First-principles data

Compound	Space group	Case	Theory	Result
anatase (TiO$_2$)	-	iron replacing titanium	r2SCAN	local magnetic moment on the Fe atom in charge state -1, within its PAW sphere 4.08 Bohr magnetons; local magnetic moment on the Fe atom in charge state -2, within its PAW sphere 3.83 Bohr magnetons
ordered Sc$_{0.125}$Al$_{0.875}$N	Cm	iron replacing scandium, an ordered alloy	r2SCAN	local magnetic moment on the Fe atom in charge state 0, within its PAW sphere 3.88 Bohr magnetons; local magnetic moment on the Fe atom in charge state -1, within its PAW sphere 3.40 Bohr magnetons